Simulation summary

Task: estimate the DFT (LDA) result for orthorhombic WMo (space group Cmmm).
Answer: density of states within about 0.2 eV of the Fermi level 0.540 states/eV per atom and mean Fermi velocity 7.994 10⁵ m/s